Calculated properties

layer-ordered wurtzite AlN with In on 25% of cation sites, all in every second (0001) cation layer, no applied stress or strain, modeled with an Al₃₆In₁₂N₄₈ cell; r2SCAN meta-GGA (remark: the same calculation in r2SCAN+rVV10 missed its lab check); optical permittivity perpendicular to c: 4.77; optical permittivity along c: 5.01
wurtzite AlN with Sc on 4.17% of the cation sites, stress-free, one quasi-random Al46Sc2N48 cell; r2SCAN meta-GGA (remark: the same calculation in r2SCAN+rVV10 missed its lab check); optical permittivity perpendicular to c: 4.28; optical permittivity along c: 4.47
wurtzite AlN co-doped with Mg (8.33% of cation sites) and Ti (8.33% of cation sites), (0001) film, +1% epitaxial strain, one Al₄₀Mg₄Ti₄N₄₈ SQS supercell; DFT-LDA (remark: the same calculation in r2SCAN+rVV10 missed its lab check); optical permittivity perpendicular to c: 4.94; optical permittivity along c: 5.31
wurtzite Al0.75Sc0.25N with Ca on 4.17% of the cation sites and O on 4.17% of the anion sites, stress-free, one quasi-random Al34Sc12Ca2N46O2 cell; r2SCAN meta-GGA (remark: the same calculation in r2SCAN+rVV10 missed its lab check); optical permittivity perpendicular to c: 4.77; optical permittivity along c: 4.97
cation-deficient wurtzite ZnO with 2.08% of cation sites vacant to compensate Ti on 2.08% of cation sites, 0 GPa, Zn₄₆TiO₄₈ quasirandom supercell, single configuration; DFT-LDA (remark: the same calculation in r2SCAN+rVV10 missed its lab check); optical permittivity perpendicular to c: 4.93; optical permittivity along c: 5.02
wurtzite AlN co-doped with Zn (16.7% of cation sites) and Ti (16.7% of cation sites), 0 GPa, Al₃₂Zn₈Ti₈N₄₈ quasirandom supercell, single configuration; r2SCAN+rVV10 (remark: this method missed its lab check); optical permittivity perpendicular to c: 5.29; optical permittivity along c: 5.59
wurtzite AlN co-doped with Mg (8.33% of cation sites) and Si (8.33% of cation sites), (0001) film, +1% epitaxial strain, one Al₄₀Mg₄Si₄N₄₈ SQS supercell; DFT (PBEsol) (remark: the same calculation in r2SCAN+rVV10 missed its lab check); optical permittivity perpendicular to c: 4.61; optical permittivity along c: 4.83
cation-deficient wurtzite GaN with 2.08% of cation sites vacant to compensate Ge on 6.25% of cation sites, 0 GPa, Ga₄₄Ge₃N₄₈ quasirandom supercell, single configuration; DFT-LDA (remark: the same calculation in r2SCAN+rVV10 missed its lab check); optical permittivity perpendicular to c: 5.70; optical permittivity along c: 5.85
wurtzite AlN co-doped with Mg (33.3% of cation sites) and V (16.7% of cation sites), 0 GPa, Al₂₄Mg₁₆V₈N₄₈ quasirandom supercell, single configuration; r2SCAN+rVV10 (remark: this method missed its lab check); optical permittivity perpendicular to c: 5.84; optical permittivity along c: 6.34
wurtzite AlN with Mg on 8.33% of the cation sites and Zr on 8.33% of the cation sites, (0001) film at 0% biaxial strain, one quasi-random Al40Mg4Zr4N48 cell; DFT-LDA (remark: the same calculation in r2SCAN+rVV10 missed its lab check); optical permittivity perpendicular to c: 4.90; optical permittivity along c: 5.18
wurtzite AlN with Li on 4.17% of the cation sites and V on 4.17% of the cation sites, stress-free, one quasi-random Al44Li2V2N48 cell; r2SCAN+rVV10 (remark: this method missed its lab check); optical permittivity perpendicular to c: 4.56; optical permittivity along c: 4.83
wurtzite AlN with Zn on 16.7% of the cation sites and Ti on 16.7% of the cation sites, (0001) film at 0% biaxial strain, one quasi-random Al32Zn8Ti8N48 cell; r2SCAN+rVV10 (remark: this method missed its lab check); optical permittivity perpendicular to c: 5.29; optical permittivity along c: 5.59
wurtzite Al₀.₇₅Sc₀.₂₅N co-doped with Zn (8.33% of cation sites) and Hf (8.33% of cation sites), 0 GPa, Al₂₈Sc₁₂Hf₄Zn₄N₄₈ quasirandom supercell, single configuration; DFT (PBEsol) (remark: the same calculation in r2SCAN+rVV10 missed its lab check); optical permittivity perpendicular to c: 5.66; optical permittivity along c: 6.04
wurtzite-structure GaN with 8.33% of its cation sites occupied by Sc, (0001) film, -2% epitaxial strain, one Ga₄₄Sc₄N₄₈ SQS supercell; DFT (PBEsol) (remark: the same calculation in r2SCAN+rVV10 missed its lab check); optical permittivity perpendicular to c: 5.82; optical permittivity along c: 6.14
wurtzite AlN co-doped with Ca (8.33% of cation sites) and Sn (8.33% of cation sites), 0 GPa, Al₄₀Ca₄Sn₄N₄₈ quasirandom supercell, single configuration; r2SCAN meta-GGA (remark: the same calculation in r2SCAN+rVV10 missed its lab check); optical permittivity perpendicular to c: 4.55; optical permittivity along c: 4.75
wurtzite-structure AlN with 33.3% of its cation sites occupied by In, (0001) film, -3% epitaxial strain, one Al₃₂In₁₆N₄₈ SQS supercell; DFT-LDA (remark: the same calculation in r2SCAN+rVV10 missed its lab check); optical permittivity perpendicular to c: 5.23; optical permittivity along c: 5.61
wurtzite GaN co-doped with Ca (8.33% of cation sites) and Si (8.33% of cation sites), (0001) film, +2% epitaxial strain, one Ga₄₀Ca₄Si₄N₄₈ SQS supercell; DFT-LDA (remark: the same calculation in r2SCAN+rVV10 missed its lab check); optical permittivity perpendicular to c: 5.85; optical permittivity along c: 5.89
wurtzite AlN co-doped with B (4.17% of cation sites) and La (4.17% of cation sites), 0 GPa, Al₄₄B₂La₂N₄₈ quasirandom supercell, single configuration; DFT-LDA (remark: the same calculation in r2SCAN+rVV10 missed its lab check); optical permittivity perpendicular to c: 4.80; optical permittivity along c: 4.96
wurtzite-structure Al₀.₇₅Sc₀.₂₅N with 8.33% of its cation sites occupied by B, (0001) film, +1% epitaxial strain, one Al₃₂Sc₁₂B₄N₄₈ SQS supercell; r2SCAN meta-GGA (remark: the same calculation in r2SCAN+rVV10 missed its lab check); optical permittivity perpendicular to c: 4.88; optical permittivity along c: 5.08
wurtzite-structure GaN with 50% of its cation sites occupied by Lu, 0 GPa, Ga₂₄Lu₂₄N₄₈ quasirandom supercell, single configuration; DFT (PBEsol) (remark: the same calculation in r2SCAN+rVV10 missed its lab check); optical permittivity perpendicular to c: 6.42; optical permittivity along c: 6.72
wurtzite-structure Al₀.₆₇Sc₀.₃₃N with 8.33% of its cation sites occupied by Y, (0001) film, -1% epitaxial strain, one Al₂₈Sc₁₆Y₄N₄₈ SQS supercell; DFT (PBEsol) (remark: the same calculation in r2SCAN+rVV10 missed its lab check); optical permittivity perpendicular to c: 5.67; optical permittivity along c: 5.90
wurtzite-structure ZnO with 41.7% of its cation sites occupied by Mg, 0 GPa, Zn₂₈Mg₂₀O₄₈ quasirandom supercell, single configuration; DFT (PBEsol) (remark: the same calculation in r2SCAN+rVV10 missed its lab check); optical permittivity perpendicular to c: 3.92; optical permittivity along c: 4.00
wurtzite AlN co-doped with Zn (8.33% of cation sites) and Zr (8.33% of cation sites), (0001) film, +2% epitaxial strain, one Al₄₀Zn₄Zr₄N₄₈ SQS supercell; DFT-LDA (remark: the same calculation in r2SCAN+rVV10 missed its lab check); optical permittivity perpendicular to c: 5.08; optical permittivity along c: 5.38
wurtzite AlN with La on 16.7% of the cation sites, (0001) film at -2% biaxial strain, one quasi-random Al40La8N48 cell; r2SCAN meta-GGA (remark: the same calculation in r2SCAN+rVV10 missed its lab check); optical permittivity perpendicular to c: 5.10; optical permittivity along c: 5.27